When GeBiGaS₄ (I-4m2) (1.5 GPa) is calculated with LAK, the density of states within about 0.2 eV of the Fermi energy is 0.063 states/eV per atom.